Calculations on C on N's site next to Hf on Al's site in wurtzite AlN [P63mc] (charge +1, spin 1/2, about C3v symmetry, nucleus: N with 4 Al at 1.89 to 1.90 Å, 2.94 Å from the atom with the most spin, mean of 3 alike) with DD-PBE0 on HSE06 geometries yield an a_iso(¹⁴N) of 5.03 MHz, a ¹⁴N anisotropic hyperfine constant b (A∥ = a + 2b) of 3.03 MHz, a ¹⁴N nuclear quadrupole coupling constant of 0.20 MHz and a Voronoi atomic spin population ρ of 0.054 electrons.